short-circuited Pt/o-Hf0.5Zr0.5O2/Pt heterostructure (polar Pca2_1 phase, all layers (111)-oriented), 6 cation planes thick, ordered alloy, fcc Pt strained to fit the film, abrupt single-domain model, polarization counted from cubic fluorite, with La in place of all the outermost cations and 1/2 O removed for each outermost cation at its top interface, polarized toward the top interface by r2SCAN+rVV10 (remark: not checked against measurements; an electrode reconstructed; an electrode reconstructed in the reference capacitor) → electron barrier shift ΔΦ_e at the upper interface (nonstoichiometric minus stoichiometric) 0.56 eV
(001)-oriented polar orthorhombic Hf0.5Zr0.5O2 (space group Pca2_1) between short-circuited (110)-oriented tungsten electrodes, 8 cation planes thick, ordered alloy, bcc W strained to fit the film, abrupt single-domain model, polarization counted from cubic fluorite, with W in place of all the outermost cations and 1 O added for each outermost cation at its top interface, polarized away from the top interface by PBEsol on r2SCAN+rVV10 geometries (remark: not checked against measurements; the film became distorted at an interface) → electron barrier shift ΔΦ_e at the upper interface (nonstoichiometric minus stoichiometric) 0.84 eV